DFT results

yttrium bismuthide (P6<sub>3</sub>/mmc); r2SCAN+rVV10; Y 4d partial density of states at the Fermi level per eV per Y atom: 0.21; Bi 6s partial density of states at the Fermi level per eV per Bi atom: 0.001; Bi 6p partial density of states at the Fermi level per eV per Bi atom: 0.056